Simulation summary

HSE06-D3(BJ) predicts that the band of the scissor of NH2 bonded to Si (4 modes per cell) at the reacting site after the step N-H* + HfCl4 → N-HfCl3* + HCl on α-cristobalite SiO2(101) with 4.9 NH2 per nm² (1.6 nm² cell) (remark: not checked against measurements; one of several forms of this termination; the product may have lower forms) has an infrared intensity per cell for polarization perpendicular to the surface of 110 km/mol.
GGA-PBEsol predicts that the band of the bend of SiH bonded to Ge and two Si (2 modes per cell) at the reacting site after the step SiH2Cl* → SiH* + HCl(g) (at two bonded surface atoms (Ge-SiH2Cl and Ge-H)) on otherwise H-terminated Si(110) (1.3 nm² cell) (remark: not checked against measurements; the product may have lower forms) has an infrared intensity per cell for polarization perpendicular to the surface of 0.7 km/mol.